Calculations on Cs2MoNaF6 (Fm-3m) (+2.4% biaxial strain in the (111) plane) with HSE06@PBE yield a highest spin magnetic moment among all atomic sites of 2.463 μB.

Calculations on AgCuMn2O4 (P63/mmc) with r²SCAN yield a highest spin magnetic moment among all atomic sites of 3.930 μB.

With LDA, we obtain for VSn₂S₆ (P-3m1, No. 164) (biaxial ε∥ = -2%, (0001) plane) a highest spin magnetic moment among all atomic sites of 1.291 μB.

With HSEsol, we obtain for a sheet of CrAsSe4 (+1.5% biaxial strain in its plane) (remark: doubtful: the k-mesh, or the interpolation on it, may be too coarse) a highest spin magnetic moment among all atomic sites of 2.981 μB.

Calculations on RbBaFeO₃ (Cmce, No. 64) with r²SCAN yield a highest spin magnetic moment among all atomic sites of 3.840 μB.

Calculations on siderite (FeCO3) (R-3c) with HSE yield a highest spin magnetic moment among all atomic sites of 3.705 μB. In the lab, it shows an ordered moment of 5 μB (calcite type, for Fe, neutron diffraction).

With mBJ, we obtain for galaxite (MnAl₂O₄) a highest spin magnetic moment among all atomic sites of 4.447 μB. In experiments on it, the ordered moment is 3.91 μB (cubic, for Mn, 4.2 K).

With LDA, we obtain for a nanosheet of TiBr₃ (under an in-plane biaxial strain of +0.75%) a highest spin magnetic moment among all atomic sites of 0.837 μB, an energy difference ΔE with respect to the unstrained lattice of 0.511 meV per atom and an average in-plane stress σ2D (+ tensile, − compressive) of 0.323 N/m.

With PBEsol+U, we obtain for FeZn₅O₆ (Cm, No. 8) a highest spin magnetic moment among all atomic sites of 3.759 μB.

Calculations on BiMn2InO6 (R3) with HSE yield a highest spin magnetic moment among all atomic sites of 4.245 μB.

With PBE+U, we obtain for InCu2VF7 (Imma) a highest spin magnetic moment among all atomic sites of 2.670 μB.

With r²SCAN, we obtain for NiSb2O4 (P42/mbc) (remark: not the ground state) a highest spin magnetic moment among all atomic sites of 1.661 μB.